Crystal	Space group	System	Method	Remark	Result
Ga7P3As2Sb2	R3m	-	PET-OMat-S (machine-learned potential)	-	lowest Γ-point phonon frequency excluding acoustic modes (imaginary reported as negative) 31.47 cm-1
Hg1 P1 S2 Se1	C2/m	-	rVV10	-	lowest Γ-point phonon frequency excluding acoustic modes (imaginary reported as negative) -50.26 cm-1
Cd1 H5 Na3	I4/mcm	-	GGA-PBEsol	-	lowest Γ-point phonon frequency excluding acoustic modes (imaginary reported as negative) -184.3 cm-1; average ε_∞ 3.808; n_avg (long-wavelength limit, mean over directions) 1.951; optical birefringence (extraordinary minus ordinary) 0.021
CoPt8	I4/mmm	at 5 GPa	PET-OMat-S (machine-learned potential)	-	lowest Γ-point phonon frequency excluding acoustic modes (imaginary reported as negative) 90.55 cm-1
Be3 Cd1 S2 Se2	R3m	on the lattice of Be3ZnS2Se2	GGA-PBEsol	-	lowest Γ-point phonon frequency excluding acoustic modes (imaginary reported as negative) 31.47 cm-1; average ε_∞ 6.360; n_avg (long-wavelength limit, mean over directions) 2.522; optical birefringence (extraordinary minus ordinary) 0.080
As1 Cu1 F1 Sr1	P4/nmm	+1.12% shear strain between [100] and [001]	r²SCAN	-	lowest Γ-point phonon frequency excluding acoustic modes (imaginary reported as negative) 63.47 cm-1
Al1 As4 Ga2 In1	Amm2	-1% uniaxial strain along [100]	HSE	-	lowest Γ-point phonon frequency excluding acoustic modes (imaginary reported as negative) 51.28 cm-1
Al1 B1 Ga2 Sb4	P3m1	-2% biaxial strain in the (0001) plane	GGA-PBEsol	-	lowest Γ-point phonon frequency excluding acoustic modes (imaginary reported as negative) 33.66 cm-1
Bi1 I3 Zn3	Pm	-	r2SCAN+D3(BJ)-ATM	-	lowest Γ-point phonon frequency excluding acoustic modes (imaginary reported as negative) 25.03 cm-1
Ag1 Br1 F3 Na3	Pm-3m	-	HSE	-	lowest Γ-point phonon frequency excluding acoustic modes (imaginary reported as negative) -103.2 cm-1
Ag1 Al1 Cs1 F6	C2	-	GGA-PBEsol	-	lowest Γ-point phonon frequency excluding acoustic modes (imaginary reported as negative) 25.49 cm-1
Al1 Ir1 Ni1 Ti1	F-43m	at 8 GPa	BEEF-vdW	-	lowest Γ-point phonon frequency excluding acoustic modes (imaginary reported as negative) 143.0 cm-1
Al1 In1 La1 Y1	F-43m	on the lattice of LaYInZn	HSE	-	lowest Γ-point phonon frequency excluding acoustic modes (imaginary reported as negative) 126.1 cm-1
Cu1 Fe2 Ru1 Si4 Sr2	C222	-	MACE-MPA-0 (machine-learned potential)	-	lowest Γ-point phonon frequency excluding acoustic modes (imaginary reported as negative) 92.90 cm-1
beta-tin telluride	-	+1% uniaxial strain along [110]	GGA-PBEsol	-	lowest Γ-point phonon frequency excluding acoustic modes (imaginary reported as negative) 10.05 cm-1
Co2 Cu1 Mn1 N1	P4/mmm	-	MACE-MPA-0 (machine-learned potential)	-	lowest Γ-point phonon frequency excluding acoustic modes (imaginary reported as negative) 107.9 cm-1
Hf1 O1 Ti2	Cmmm	-	r²SCAN	-	lowest Γ-point phonon frequency excluding acoustic modes (imaginary reported as negative) 155.7 cm-1
F6 Y1 Zr1	Fm-3m	+1% uniaxial strain along [110]	PET-OMAD-S (machine-learned potential)	-	lowest Γ-point phonon frequency excluding acoustic modes (imaginary reported as negative) 34.04 cm-1
Co2 Gd2 Ge1 Si5	Amm2	-	r²SCAN	-	lowest Γ-point phonon frequency excluding acoustic modes (imaginary reported as negative) 90.68 cm-1
Au3 Se4 Ta1	P-43m	-	DFT-LDA	-	lowest Γ-point phonon frequency excluding acoustic modes (imaginary reported as negative) 33.44 cm-1
Au1 Ga1 Sc1 Ti1	P4mm	-	MACE-MPA-0 (machine-learned potential)	-	lowest Γ-point phonon frequency excluding acoustic modes (imaginary reported as negative) 77.57 cm-1
Cu2 Ga1 Rh1	P4/mmm	+2% uniaxial strain along [110]	SevenNet-0 (machine-learned potential)	-	lowest Γ-point phonon frequency excluding acoustic modes (imaginary reported as negative) 106.2 cm-1
Ag2 Ga2 S1 Se3	C2	+1.6% biaxial strain in the (001) plane, other dimensions held	HSE	-	lowest Γ-point phonon frequency excluding acoustic modes (imaginary reported as negative) 34.94 cm-1
In3 S2 Se2	C2/m	-1.5% biaxial strain in the (001) plane	PET-OMat-S (machine-learned potential)	-	lowest Γ-point phonon frequency excluding acoustic modes (imaginary reported as negative) 49.99 cm-1
Ir1 K1 Se2	R3m	-	GGA-PBEsol	-	lowest Γ-point phonon frequency excluding acoustic modes (imaginary reported as negative) 97.18 cm-1
ordered Ta0.5Nb0.5Bi	Pmm2	-	GGA-PBEsol	-	lowest Γ-point phonon frequency excluding acoustic modes (imaginary reported as negative) 40.12 cm-1
RbLiMg3O4	Cm	-	SevenNet-0+D3(BJ) (machine-learned potential)	-	lowest Γ-point phonon frequency excluding acoustic modes (imaginary reported as negative) 87.18 cm-1
SrLiSb	P-6m2	on the lattice of SrLiBi	PET-OMat-S (machine-learned potential)	-	lowest Γ-point phonon frequency excluding acoustic modes (imaginary reported as negative) 65.35 cm-1
Cd4 Mg1 Se2 Te3	R3m	-	r²SCAN	-	lowest Γ-point phonon frequency excluding acoustic modes (imaginary reported as negative) 22.22 cm-1
hcp lutetium	-	+3% biaxial strain in the (11-20) plane	SG4	-	lowest Γ-point phonon frequency excluding acoustic modes (imaginary reported as negative) 67.22 cm-1
WMoSSe3	P3m1	-	GFN1-xTB (tight binding)	doubtful: it relaxed to a cell whose proportions differ from the given one's by over 8%	lowest Γ-point phonon frequency excluding acoustic modes (imaginary reported as negative) 22.11 cm-1
Ti1 Zr5	C2/m	-	HSE	-	lowest Γ-point phonon frequency excluding acoustic modes (imaginary reported as negative) -135.8 cm-1